formula	space group	case	method	remark	result
a-SiN:H with 20 at.% H (Si₄₄N₆₂H₂₆ model)	-	one NH3 molecule	r2SCAN on r2SCAN+rVV10 geometries	not checked against measurements; the glass is a bond-switching model; for the intact gas, which may also react with the glass; in some cells counted from a lower form of the glass	solution energy at the lowest site (from the free gas, negative if bound, median over 5 cells) -0.52 eV
stack of MoS2, WS2 and WS2 (bottom to top) in AbA BcB CaC stacking	-	stacking order: bottom → top, anions: uppercase, in-plane lattices: strained to match	r2SCAN+rVV10	not checked against measurements	lattice constant 3.173 Å; biaxial strain of the MoS2 layer 0.05 %; biaxial strain of the WS2 layer -0.02 %; interlayer binding energy (per interface) 21.93 meV/Å²; electrostatic potential step (vacuum above minus below) -76.2 mV; out-of-plane 2D polarization (positive upward) -0.675 pC/m
HF-facilitated splitting of the Si–N linkage of Si(NHSiH₃)₂(OH)-NHSiH₃ (a molecular model of silicon nitride) by water in aqueous media	-	3 extra explicit H2O, [etchant] = 1 M, associative pathway	ωB97M-V/SMD//B3LYP-D4	this method missed its lab check; ωB97M-V's Si-N barriers are far below those from measured etch rates	Gibbs energy barrier at 25 °C (largest rise from the reactants or any minimum reached first) 61.4 kJ/mol; log10 of the Eyring rate per bond in s⁻¹ (25 °C, 1 mol/L of etchant) 2.0; log10 of the second-order Eyring rate constant per bond in L mol⁻¹ s⁻¹ (25 °C, dilute limit) 2.0
wurtzite AlN	P63mc	Ga on Al's site next to interstitial H, charge +1, atom: Ga with 4 N at 1.93 to 1.95 Å, part of the defect	HSE06 ΔSCF on r2SCAN geometries	such values missed their lab check, which had only other elements	core-level Ga 2p binding-energy shift (relative to Ga on Al's site at charge 0) 0.49 eV
gas-phase dissociation (CH2SiH2)2 → C2H7Si2 (SMILES [CH]1[SiH2]C[SiH2]1) + H	-	parent molecule: 1,3-disilacyclobutane	CCSD(T)//ωB97X-D3(BJ)	not checked against measurements	bond dissociation energy at 0 K 4.18 eV
dissociative ionization of gaseous YCl₂(SH) into YCl(SH) + Cl⁺ + 2 e⁻ by electron impact	-	-	PBE0-D3(BJ)//ωB97X-D3(BJ)	not checked against measurements	thermochemical threshold energy at 0 K 18.27 eV
the reaction RhCl(CO)2* → RhCl(CO)* + CO* on Rh(111) precovered with 6.0 Cl per nm²	-	1.01 nm² cell	rev-vdW-DF2	this method missed its lab check on clean surfaces' barriers; an adsorbed state may be short-lived	activation barrier from the adsorbed reactant 0.50 eV
amorphous indium gallium zinc oxide with an atomic ratio of In:Ga:Zn = 10:1:1	-	In atom (bonded to 6 O; 2.83 Å from the defect) at interstitial H (charge -1; as a hydroxyl; nearest metals In at 2.6 Å, In at 2.7 Å, In at 2.7 Å, In at 2.8 Å and In at 2.9 Å)	HSE06 on r2SCAN geometries	such values missed their lab check, which had only other elements; a learned potential made the glass; it may ionize in a larger cell; metals trap two of the electrons, and in HSE06 such forms are almost never as stable as charge +1	quadrupole coupling C_Q of ¹¹⁵In -202 MHz
gas-phase dissociation PtMe(cod)⁻ (rearranged) → Pt(cod) + CH3⁻	-	cod: 1,5-cyclooctadiene	ωB97M-V//ωB97X-D3(BJ)	not checked against measurements	dissociation energy at 0 K 3.87 eV
amorphous In-Ga-Zn oxide (In:Ga:Zn = 1:1:2)	-	O atom (bonded to 1 In, 1 Ga and 2 Zn at 1.87 to 2.17 Å), defect-free, quenched sample 2	LAK on r2SCAN geometries	such values missed their lab check; a learned potential made the glass; the sign means little, as η is near 1	quadrupole coupling C_Q of ¹⁷O 1.93 MHz
gaseous W(CO)4(SMe2)	-	name: tetracarbonyl(dimethyl sulfide)tungsten	ωB97X-D3(BJ)	-	Hirshfeld charge on the W atom 0.08 e; least positive Hirshfeld charge on one carbonyl ligand -0.15 e; most positive Hirshfeld charge on one carbonyl ligand -0.05 e; Hirshfeld charge on the dimethyl sulfide ligand 0.29 e
the second intermediate in the aqueous oxidation of the Ge-Si bond of Ge(OH)3-SiH3 (a cluster model of SiGe) by H2O2	-	3 further explicit waters, etchant at 1 mol/L, multistep oxidation; at this point: with the bond broken and nothing in its place	ωB97M-V/SMD//B3LYP-D4	-	intrinsic atomic orbital charge on the central Ge 0.87 e; intrinsic atomic orbital charge on the leaving Si 1.02 e
bare W(110)	-	ordered monolayer of the carboxylic acid C11H5F17O2 (R-COOH → RCOO* + ½ H2, R = 1H,1H,2H,2H-perfluorodecyl), 2.36 molecules per nm², 1 per cell	rev-vdW-DF2	this kind of calculation missed its lab check; such tilts were far too large	tilt of the tails from the surface normal 55 degrees
CH₃NC(CH₃)NCH(a) → CH₃NC(CH₃)NC(a) + H(a) on NiAl(110)-Al/Ni	-	-	rev-vdW-DF2	this method missed its lab check	activation barrier from the adsorbed reactant 0.91 eV
Ca-doped polar orthorhombic ZrO₂ (Pca2₁) with Ca on 3.12% of cation sites and charge-compensating vacancies on 1.56% of O sites	-	εxx = εyy = -2% referred to the polar phase's (111) plane, this phase's own lowest-energy orientation, one SQS realization, Zr₃₁CaO₆₃	DFT-PBEsol	not checked against measurements	shortest edge of the pseudocubic cell 5.024 Å; middle edge of the pseudocubic cell 5.061 Å; longest edge of the pseudocubic cell 5.214 Å
amorphous Al2O3 with 7.2 F per nm²	-	reaction Al(hfac)2* + F* → Al vacancy + AlF(hfac)2(g) at a top Al atom (originally bonded to 2 O and 2 F), 1.11 nm² cell	HSE06-D3(BJ)//r2SCAN+rVV10	not checked against measurements; a state may be metastable; crowded by its periodic images; one patch of a glass that a learned potential made; the surface is metastable, as it has a lower form	desorption energy of the etch product 2.71 eV
Al-substituted 3C-SiC (F-43m) at a doping level of 1.8×10²¹ atoms/cm³ (3.7% of C lattice positions)	-	periodically doped with neutral impurities, r2SCAN cell parameters from before doping, excluding SOC	LAK on r2SCAN geometries	not checked against measurements; the valence band edge is ill-defined	shift on doping of the lowest level into which the valence band edge splits (majority spin) -0.253 eV; spectral weight of the lowest level into which the valence band edge splits (majority spin) 76 %; shift on doping of the second-lowest level into which the valence band edge splits (majority spin) 1.596 eV; spectral weight of the second-lowest level into which the valence band edge splits (majority spin) 18 %
the aqueous cleavage of the Sn-N bond of Sn(OH)3-NHSn(OH)3 (a cluster model of the oxidised surface of a nitride of Sn) by HF2⁻	-	3 further explicit waters, etchant at 1 mol/L, a path on which the metal first binds the new group	r2SCAN-D4/SMD//B3LYP-D4	this method missed its lab check; includes the metal's uptake of water; the metal may hold too few waters; forms with a further bridge, which can be much lower, were left out	Gibbs energy of the reactant complex relative to the separated reactants (25 °C) -122.2 kJ/mol; Gibbs energy of the first transition state relative to the separated reactants (Sn-F forms and H transfer, 25 °C) -112.3 kJ/mol; Gibbs energy of the first intermediate relative to the separated reactants (with the bond whole and a new group other than water on the metal, 25 °C) -153.7 kJ/mol; Gibbs energy of the second transition state relative to the separated reactants (Sn-F forms and H transfer, 25 °C) -94.3 kJ/mol; Gibbs energy of the second intermediate relative to the separated reactants (with the bond whole and a new group other than water on the metal, 25 °C) -152.6 kJ/mol; Gibbs energy of the third transition state relative to the separated reactants (Sn-N breaks, 25 °C) -92.9 kJ/mol
gas-phase reaction Rh(CH₂CHCH₂)₃ + CH₃OH → Rh(CH₂CHCH₂)₂(CH₃O) + CH₃CHCH₂	-	-	ωB97X-D3(BJ)	-	Rh-O distance (new bond in the first product) 1.99 Å; Rh-O Mayer bond order (new bond in the first product) 0.64; Hirshfeld charge on the Rh in the first product 0.45 e; H-C distance (new bond in the second product) 1.10 Å; H-C Mayer bond order (new bond in the second product) 0.96
isolated neutral Be–Ag atom pair	-	sign convention: + for a positive Ag end, state: lowest found	scalar-relativistic r2SCAN	-	dipole moment (0.4 Å apart) -1.42 D; dipole moment (0.45 Å apart) -1.60 D; dipole moment (0.5 Å apart) -1.80 D; dipole moment (0.6 Å apart) -2.61 D; dipole moment (0.7 Å apart) -4.04 D; dipole moment (0.8 Å apart) -1.18 D
B–O bond scission of BO* to B* + O* over the Si termination of NiSi₂(111)	-	-	r2SCAN+rVV10//rev-vdW-DF2	the same calculation in rev-vdW-DF2 missed its lab check	activation barrier from the adsorbed reactant 2.32 eV
gas-phase dissociative electron attachment e⁻ + GaMe2F → GaMe2 + F⁻	-	-	B2GP-PLYP-D3(BJ)//ωB97X-D3(BJ)	not checked against measurements	thermochemical threshold energy at 0 K 2.48 eV
GaAs	F4̄3m	(111) intrinsic stacking fault, εxx = εyy = −2%, with x and y in the plane	LDA on r2SCAN geometries	-	step in an electron's potential energy across the fault (going towards the cation face) -0.017 eV
monoclinic HfO2	P21/c	F on O's site next to a vacancy of O, charge 0, spin 1/2, on the O site with 4 Hf at a mean 2.20 Å and the O site with 3 Hf at a mean 2.08 Å, about C1 symmetry, nucleus: F with 3 Hf at 2.13 to 2.26 Å, part of the defect, 2.21 Å from the atom with the most spin	PBEsol on HSE06 geometries	-	net spin on the atom (in its Voronoi cell) 0.044 electrons
anatase TiO₂(101) with 1.7 HCl per nm² adsorbed on the clean surface	-	surface unit cell of 1.16 nm²	HSE06//r2SCAN+rVV10	-	highest occupied level of the slab (relative to vacuum) -8.64 eV; lowest unoccupied level of the slab (relative to vacuum) -5.06 eV
a single Mo adatom on Ir(110)	-	-	transition-state theory on r2SCAN+rVV10 with PBEsol's prefactor	this method missed its lab check on barriers; the program warned about an electronic state; the slab's magnetism may be an artefact	rate per path of hopping in the easiest direction (25 °C) 0.052 s⁻¹; rate per path of hopping in the easiest direction (100 °C) 27 s⁻¹; rate per path of hopping in the easiest direction (250 °C) 33000 s⁻¹; rate per path of hopping in the easiest direction (400 °C) 1.7e+06 s⁻¹
decomposition of *CH₃NH₂ to *CH₃ and *NH₂ over CoAl(110)	-	-	non-spin-polarized r2SCAN+rVV10//rev-vdW-DF2 in VASP	the same calculation in rev-vdW-DF2 missed its lab check; these minima needn't be the lowest	forward barrier from the local minimum just before the transition state 2.185 eV; reverse barrier from the local minimum just after the transition state 2.228 eV
an extra Sc atom in amorphous SiO2	-	mean over cells' lowest sites	PBEsol on r2SCAN geometries	not checked against measurements; a learned potential made the glass	transition level above valence band (+3/+1) 1.62 eV; transition level above valence band (+1/0) 4.28 eV
gaseous GaI3	-	-	RPBE//r2SCAN+rVV10	only r2SCAN+rVV10 has a lab check's verdict	dimerisation energy (per dimer, negative if bound) -0.27 eV
amorphous In-Zn oxide (In:Zn = 1:1)	-	O atom (bonded to 3 In and 1 Zn; 3.05 Å from the defect) at an O vacancy (charge +2; the missing O was bonded to 2 In and 1 Zn; nearest metals In at 2.0 Å, In at 2.1 Å, Zn at 2.8 Å, Zn at 3.3 Å and Zn at 3.5 Å)	DFT-r2SCAN	such values missed their lab check; a learned potential made the glass; the sign means little, as η is near 1	quadrupole coupling C_Q of ¹⁷O -2.28 MHz; field-gradient asymmetry η 0.94
cubic diamond (C)	-	substitutional magnesium dopant, q = -2, defect density 1×10²⁰ cm⁻³, RTA at 300 K, without phonon-carrier scattering	r2SCAN + T-matrix and Boltzmann transport	this method missed its lab check on dopants that give free carriers	phonon frequency (below which 50% of the heat is carried) 5.4 THz; phonon mean free path (below which 50% of the heat is carried) 2000 nm
rutile SnO2	P42/mnm	Ti on Sn's site, charge +1, spin 1/2, about C2v symmetry, nucleus: Sn with 6 O at 2.06 to 2.09 Å, 3.73 Å from the atom with the most spin, mean of 2 alike	DD-PBE0 on HSE06 geometries	the isotropic part lacks core polarization	isotropic ¹¹⁹Sn hyperfine coupling a 15.4 MHz; axial ¹¹⁹Sn hyperfine coupling b (A∥ = a + 2b) -0.42 MHz